formula  space group  system  method  remark  result
TiV2NbO8  C2/m  -1% biaxial strain in the (010) plane  PET-OMat-S (machine-learned potential)  -  energy relative to the unstrained cell 1.896 meV/atom; mean in-plane stress, positive in tension -2.716 GPa
orthorhombic ordered Zr0.5Ti0.5Cu  #38  -1.6% (100) biaxial strain  EAM (force field)  doubtful: it relaxed to a cell whose proportions differ from the given one's by over 8%  energy relative to the unstrained cell 4.823 meV/atom; mean in-plane stress, positive in tension -3.281 GPa
W2MoS6  -  sheet, +0.5% biaxial strain in its plane  DFT-PBEsol  -  energy relative to the unstrained cell 0.649 meV/atom; mean in-plane stress, positive in tension 0.890 N/m
orthorhombic AgInAsCl  #24  -1% (001) biaxial strain  DFT-PBE  -  energy relative to the unstrained cell 0.872 meV/atom; mean in-plane stress, positive in tension -0.390 GPa
In4GaAlAs6  P3m1  +2.4% biaxial strain in the (0001) plane  PET-OMAD-S (machine-learned potential)  -  energy relative to the unstrained cell 10.55 meV/atom; mean in-plane stress, positive in tension 2.571 GPa
A15 V3Co  -  +1.6% equibiaxial strain in (001), other strain components zero  MEAM (force field)  -  energy relative to the unstrained cell 7.123 meV/atom; mean in-plane stress, positive in tension 5.325 GPa
orthorhombic ordered In0.25Ga0.75P0.5As0.5  #25  -0.5% (001) biaxial strain  MACE-MPA-0 (machine-learned potential)  -  energy relative to the unstrained cell 0.359 meV/atom; mean in-plane stress, positive in tension -0.489 GPa
monoclinic ordered In0.75Ga0.25Te0.25Se0.75  #8  +2% [001] uniaxial strain, lateral dimensions fixed  PBE+D3(BJ)  -  energy relative to the unstrained cell 1.956 meV/atom; uniaxial stress, positive in tension 1.253 GPa
ScCu2InO4  C2/m  -2% biaxial strain in the (001) plane  DFT (LDA)  -  energy relative to the unstrained cell 8.336 meV/atom; mean in-plane stress, positive in tension -4.809 GPa
Cs3Bi2  C2/c  -1% uniaxial strain along [100]  MACE-MPA-0 (machine-learned potential)  -  energy relative to the unstrained cell 0.226 meV/atom; uniaxial stress, positive in tension -0.135 GPa
Hf4Zr3Mn  Pmm2  +1.12% shear strain between [001] and [010]  MACE-MPA-0 (machine-learned potential)  -  energy relative to the unstrained cell 0.193 meV/atom; shear stress 0.255 GPa
orthorhombic MnSe  #36  uniaxial strain ∥ [010]: -2%  MACE-MPA-0+D3(BJ) (machine-learned potential)  doubtful  energy relative to the unstrained cell 0.930 meV/atom; uniaxial stress, positive in tension -0.562 GPa
ilmenite-type ZnSnO3  #148  +1% (0001) biaxial strain  PET-OMat-S (machine-learned potential)  -  energy relative to the unstrained cell 2.272 meV/atom; mean in-plane stress, positive in tension 3.122 GPa
monoclinic Sr2ZrSnO6  #12  -0.75% (001) biaxial strain  DFT-PBE  -  energy relative to the unstrained cell 1.481 meV/atom; mean in-plane stress, positive in tension -1.975 GPa
rhombohedral SnSb2Te4  #166  uniaxial strain ∥ [11-20]: -3.6%  rev-vdW-DF2  -  energy relative to the unstrained cell 7.067 meV/atom; uniaxial stress, positive in tension -1.938 GPa
monoclinic ordered LiGa0.5Al0.5O2  #12  +1.5% (010) biaxial strain  PET-OMAD-S+D3(BJ) (machine-learned potential)  -  energy relative to the unstrained cell 3.598 meV/atom; mean in-plane stress, positive in tension 4.584 GPa
rhombohedral Ba2PCl  #166  uniaxial strain ∥ [11-20]: -0.8%  DFT-PBEsol  -  energy relative to the unstrained cell 0.334 meV/atom; uniaxial stress, positive in tension -0.360 GPa
rhombohedral ordered ZnS0.8Se0.2  #160  uniaxial strain ∥ [11-20]: -0.75%  Stillinger-Weber (force field)  -  energy relative to the unstrained cell 0.274 meV/atom; uniaxial stress, positive in tension -0.494 GPa
orthorhombic HfSnO4  #65  uniaxial strain ∥ [100]: +3%  rev-vdW-DF2  -  energy relative to the unstrained cell 10.46 meV/atom; uniaxial stress, positive in tension 8.655 GPa
tetragonal ordered Mg0.5Zn0.5O  #123  -1.5% (001) biaxial strain  rigid-ion Morse (force field)  -  energy relative to the unstrained cell 4.708 meV/atom; mean in-plane stress, positive in tension -5.635 GPa
MoSSe  P-6m2  -0.8% biaxial strain in the (0001) plane  MACE-MPA-0+D3(BJ) (machine-learned potential)  -  energy relative to the unstrained cell 2.186 meV/atom; mean in-plane stress, positive in tension -2.350 GPa
3R-CaSi2  R-3m  +2.4% biaxial strain in the (0001) plane, other dimensions held  PET-OMat-S (machine-learned potential)  -  energy relative to the unstrained cell 12.59 meV/atom; mean in-plane stress, positive in tension 3.490 GPa
cubic GaN  -  uniaxial strain ∥ [111]: +2.25%  r²SCAN+D3(BJ)  -  energy relative to the unstrained cell 6.613 meV/atom; uniaxial stress, positive in tension 8.494 GPa
rhombohedral Ti2Mo2C3  #160  +2% equibiaxial strain in (0001), other strain components zero  PET-OMat-S (machine-learned potential)  -  energy relative to the unstrained cell 15.43 meV/atom; mean in-plane stress, positive in tension 10.11 GPa
RuCoNi2Si8  Cmmm  +1.5% biaxial strain in the (001) plane  PET-OMat-S (machine-learned potential)  -  energy relative to the unstrained cell 3.520 meV/atom; mean in-plane stress, positive in tension 2.540 GPa
rhombohedral ZnSiN2  #160  +1.5% (0001) biaxial strain  DFT-PBE  -  energy relative to the unstrained cell 5.541 meV/atom; mean in-plane stress, positive in tension 5.499 GPa
rhombohedral ordered SnS0.2Se0.8  #166  -1% (0001) biaxial strain  PET-OMAD-S (machine-learned potential)  -  energy relative to the unstrained cell 0.810 meV/atom; mean in-plane stress, positive in tension -0.499 GPa
trigonal W2MoCrN4  #164  uniaxial strain ∥ [11-20]: -0.75%  MACE-MPA-0 (machine-learned potential)  -  energy relative to the unstrained cell 0.799 meV/atom; uniaxial stress, positive in tension -3.576 GPa
ZrGeO4  I41/a  +2.4% biaxial strain in the (110) plane, other dimensions held  rigid-ion Morse (force field)  -  energy relative to the unstrained cell 19.00 meV/atom; mean in-plane stress, positive in tension 11.17 GPa
monoclinic HfCl4  #13  applied [010]–[001] shear of +6.75%  PET-MAD-S 1.6+D3(BJ) (machine-learned potential)  -  energy relative to the unstrained cell 4.617 meV/atom; shear stress 0.819 GPa
trigonal Ga3Al3N5P  #156  uniaxial strain ∥ [1-100]: -1%  PET-MAD-S 1.6 (machine-learned potential)  -  energy relative to the unstrained cell 0.830 meV/atom; uniaxial stress, positive in tension -2.216 GPa
fcc Ir  -  +0.75% (111) biaxial strain  MEAM (force field)  -  energy relative to the unstrained cell 3.948 meV/atom; mean in-plane stress, positive in tension 5.839 GPa